The reaction Al(NMe3)2* + 3 F* → Al vacancy + AlF3(NMe3)2(g) at a top Al atom (originally bonded to 5 F) on α-AlF3(01-12) (CN = 5 site) (1.92 nm² cell) was studied in rev-vdW-DF2//r2SCAN+rVV10 (remark: not checked against measurements; a state may be metastable), where its desorption energy of the etch product equals 2.58 eV.

The reaction Zn(dmae)2* + 2 H* (on O) → Zn vacancy holding 2 H + Zn(dmae)2(g) (dmae = 2-dimethylaminoethoxide) at a top Zn atom (originally bonded to 3 O) on clean (10-10) facet of wurtzite-structure ZnO (1.34 nm² cell) was studied in rev-vdW-DF2//r2SCAN+rVV10 (remark: not checked against measurements; crowded by its periodic images), where its desorption energy of the etch product equals 4.00 eV.

Within ωB97M-V//r2SCAN+rVV10, the reaction Ga(Me2amd)3* → Ga vacancy + Ga(Me2amd)3(g) (Me2amd = N,N'-dimethylacetamidinate) at a top Ga atom (originally bonded to 3 F and 2 O) on fluorinated (010)-oriented beta-phase Ga2O3, fluorine areal density 11.6×10¹⁴ cm⁻² (1.37 nm² cell) (remark: not checked against measurements; a state is an ion pair, not a neutral adsorbed molecule; a state may be metastable; the surface is metastable, as it has a lower form) is found to have a desorption energy of the etch product of 5.71 eV.

The reaction Al(CH3COO)* + 2 F* → Al vacancy + AlF2(CH3COO)(g) at a top Al atom (originally bonded to 3 O and 3 F) on fluorinated α-Al2O3(0001), with 15.3 F per nm² (1.37 nm² cell) was studied in rev-vdW-DF2//r2SCAN+rVV10 (remark: not checked against measurements), where its desorption energy of the etch product equals 2.93 eV.

Within r2SCAN+rVV10, the reaction Ti(hfac)4* + 4 H* (on O) → Ti vacancy holding 4 H + Ti(hfac)4(g) at a top Ti atom (originally bonded to 5 O) on anatase TiO2(101) without adsorbates (1.55 nm² cell) (remark: not checked against measurements; a state may be metastable; crowded by its periodic images) is found to have a desorption energy of the etch product of 1.94 eV.

The reaction Co(Me2amd)2* → Co(Me2amd)2(g) (Me2amd = N,N'-dimethylacetamidinate) at the added Co atom (originally bonded to 4 Cl) on CoCl2(10-14) with one added CoCl2 unit (1.49 nm² cell) was studied in rev-vdW-DF2//r2SCAN+rVV10 (remark: not checked against measurements; another spin state is close in energy; its electronic state is in doubt), where its desorption energy of the etch product equals 2.55 eV.

The reaction Hf(NMe2)3* + F* → Hf vacancy + HfF(NMe2)3(g) at a top Hf atom (originally bonded to 5 F and 1 O) on F-covered amorphous HfO2 (6.7 F atoms/nm²) (1.19 nm² cell) was studied in ωB97M-V//r2SCAN+rVV10 (remark: not checked against measurements; one patch of a glass that a learned potential made; the surface is metastable, as it has a lower form), where its desorption energy of the etch product equals 5.14 eV.

Within ωB97M-V//r2SCAN+rVV10, the reaction La(acac)3* → La vacancy + La(acac)3(g) at a top La atom (originally bonded to 9 F) on (0001) LaF3 (1.33 nm² cell) (remark: not checked against measurements; a state may be metastable) is found to have a desorption energy of the etch product of 5.38 eV.

The reaction Ni(hfac)2* + 2 H* (on O) → Ni vacancy holding 2 H + Ni(hfac)2(g) at a top Ni atom (originally bonded to 5 O) on clean NiO(100) surface (1.38 nm² cell) was studied in r2SCAN+rVV10 (remark: not checked against measurements; a structure isn't fully relaxed; another spin state is close in energy; crowded by its periodic images), where its desorption energy of the etch product equals 3.37 eV.

The reaction Sr(OCH3)* + F* → Sr vacancy + SrF(OCH3)(g) at a top Sr atom (originally bonded to 7 F) on SrF2(111) (1.29 nm² cell) was studied in HSE06-D3(BJ)//r2SCAN+rVV10 (remark: not checked against measurements), where its desorption energy of the etch product equals 6.54 eV.

Within RPBE//r2SCAN+rVV10, the reaction Hf(OCH3)3* + F* → Hf vacancy + HfF(OCH3)3(g) at a top Hf atom (originally bonded to already come out onto the surface, 6.3 Å from its site, and has 6 F) on fluorinated m-HfO2(-111) with 18.3 F/nm² (in a rebuilt form of the surface, 1.31 nm² cell) (remark: not checked against measurements; includes a rearrangement of the surface; the surface has many rebuilt forms, and lower ones may exist; the surface is metastable, as it has a lower form) is found to have a desorption energy of the etch product of -0.06 eV.

Within ωB97M-V//r2SCAN+rVV10, the reaction ZrCl3* + F* → ZrFCl3(g) at the added Zr atom (originally bonded to 6 F) on β-ZrF4(100) with one added ZrF4 unit (1.54 nm² cell) (remark: not checked against measurements) is found to have a desorption energy of the etch product of 1.82 eV.

Within r2SCAN+rVV10, the reaction Ga(hfac)2* + F* → Ga vacancy + GaF(hfac)2(g) at a top Ga atom (originally bonded to 5 F) on GaF3 (amorphous) (1.39 nm² cell) (remark: not checked against measurements; crowded by its periodic images; one site of one small amorphous model) is found to have a desorption energy of the etch product of 2.83 eV.

Within RPBE//r2SCAN+rVV10, the reaction RuCl2(CO)3* → RuCl2(CO)3(g) at the added Ru atom (originally bonded to 3 Ru) on Ru(0001) (one adatom) (1.57 nm² cell) (remark: not checked against measurements; a ligand lies nearer to the terrace than to the adatom; a state may be metastable; its electronic state is in doubt) is found to have a desorption energy of the etch product of 2.22 eV.

Within r2SCAN+rVV10, the reaction Y(HCOO)* + 2 F* → Y vacancy + YF2(HCOO)(g) at a top Y atom (originally bonded to 8 F) on (010) YF3 (1.66 nm² cell) (remark: not checked against measurements) is found to have a desorption energy of the etch product of 6.27 eV.

The reaction Rh(hfac)* → Rh(hfac)(g) at the added Rh atom (originally bonded to 3 Rh) on Rh(111) (one adatom) (1.55 nm² cell) was studied in r2SCAN+rVV10 (remark: not checked against measurements; a structure isn't fully relaxed; another spin state is close in energy; r2SCAN+rVV10's magnetism here may be an artefact), where its desorption energy of the etch product equals 4.49 eV.

The reaction Sc(Me2amd)* + 2 F* → Sc vacancy + ScF2(Me2amd)(g) (Me2amd = N,N'-dimethylacetamidinate) at a top Sc atom (originally bonded to 5 F) on five-coordinate site of ScF3(100) (1.62 nm² cell) was studied in HSE06-D3(BJ)//r2SCAN+rVV10 (remark: not checked against measurements; the vacancy's form may be peculiar to r2SCAN+rVV10), where its desorption energy of the etch product equals 5.90 eV.

Within r2SCAN+rVV10, the reaction AlCl3* → Al vacancy + AlCl3(g) at a top Al atom (originally bonded to 4 F and 2 O) on AlOF (amorphous) (in a rebuilt form of the surface, 1.39 nm² cell) (remark: not checked against measurements; a state may be metastable; one site of one small amorphous model) is found to have a desorption energy of the etch product of 4.75 eV.

Within HSE06-D3(BJ)//r2SCAN+rVV10, the reaction In(HCOO)3* → In vacancy + In(HCOO)3(g) at a top In atom (originally bonded to 3 O and 3 F) on fluorinated In2O3(111) surface of the bixbyite phase at a F coverage of 3.4 nm⁻² (1.78 nm² cell) (remark: not checked against measurements; a state may be metastable) is found to have a desorption energy of the etch product of 4.99 eV.

The reaction Cu(CO)2* + 2 Cl* → Cu vacancy + CuCl2(CO)2(g) at a top Cu atom (originally bonded to 4 Cl) on (001) CuCl2 (1.67 nm² cell) was studied in r2SCAN+rVV10 (remark: not checked against measurements; a lower magnetic state may exist; an electron also moves, which the equation doesn't show; its electronic state is in doubt), where its desorption energy of the etch product equals 2.00 eV.

The reaction Zr(hfac)* + 3 F* → Zr vacancy + ZrF3(hfac)(g) at a top Zr atom (originally bonded to 6 F) on beta-ZrF4 (100) (1.54 nm² cell) was studied in HSE06-D3(BJ)//r2SCAN+rVV10 (remark: not checked against measurements), where its desorption energy of the etch product equals 3.61 eV.

Within HSE06-D3(BJ)//r2SCAN+rVV10, the reaction Zn(hfac)* + F* → ZnF(hfac)(g) at the added Zn atom (originally bonded to 5 F) on ZnF2(110) with a single ZnF2 unit added (1.65 nm² cell) (remark: not checked against measurements) is found to have a desorption energy of the etch product of 2.46 eV.

The reaction Mg(Me2amd)2* + 2 H* (on O) → Mg vacancy holding 2 H + Mg(Me2amd)2(g) (Me2amd = N,N'-dimethylacetamidinate) at a top Mg atom (originally bonded to 5 O) on clean MgO(100) surface (1.41 nm² cell) was studied in rev-vdW-DF2//r2SCAN+rVV10 (remark: not checked against measurements; a state may be metastable), where its desorption energy of the etch product equals 2.40 eV.

The reaction Pd(CO)* + 2 Cl* → Pd vacancy + PdCl2(CO)(g) at a top Pd atom (originally bonded to 4 Cl) on α-PdCl2 (110) (1.55 nm² cell) was studied in r2SCAN+rVV10 (remark: not checked against measurements), where its desorption energy of the etch product equals 3.63 eV.